Simulation summary

Task: estimate the MACE-MPA-0 (machine-learned potential) result for orthorhombic BaCaTiNbO6 (space group Pmmm, No. 47) (remark: doubtful: the cell and its end members may not have kept one structure).
Answer: E_mix (ref. Ba2TiNbO6 and Ca2TiNbO6, both P4/mmm) 8.039 meV/atom